First-principles data

rev-vdW-DF2 predicts that Te3P4 [C2/m] has a mean density of states in a window of roughly ±0.4 eV centred on E_F of 0.278 states/eV per atom.
r2SCAN+SOC gives Na substituting for Zr in ZrTiIr2Co2Zn2 [P-4m2] (1 in 4) a mean density of states in a window of roughly ±0.4 eV centred on E_F of 0.421 states/eV per atom.
DFT-PBEsol gives La2Rh4AgSb3 [P-4m2, No. 115] a mean density of states in a window of roughly ±0.4 eV centred on E_F of 0.620 states/eV per atom.
DFT (r2SCAN) gives ordered Ni3In0.5Ga0.5 [P4/mmm, No. 123] a mean density of states in a window of roughly ±0.4 eV centred on E_F of 0.711 states/eV per atom, a near-E_F spin polarization of -48.83 % and a max. atomic spin moment m_s of 0.438 Bohr magnetons.
DFT-PBEsol predicts that the point defect Hf_Ti in TiTa2Sb [P42/mmc, No. 131] (1 of 8 replaced) has a mean density of states in a window of roughly ±0.4 eV centred on E_F of 0.986 states/eV per atom.
HISS predicts that ordered Hf4.5Ti0.5In [P4/mmm, No. 123] has a mean density of states in a window of roughly ±0.4 eV centred on E_F of 0.769 states/eV per atom.
DFT (LDA) gives the point defect Se_S in MgSc3S [Pm-3m, No. 221] (Se doping level: 12.5%) a mean density of states in a window of roughly ±0.4 eV centred on E_F of 0.958 states/eV per atom.
hybrid DFT (HSE06) predicts that the point defect Ir_Cu^× in IrCuAl2 [Fm-3m, No. 225] (calculated in a cell of 32 atoms) has a mean density of states in a window of roughly ±0.4 eV centred on E_F of 0.259 states/eV per atom.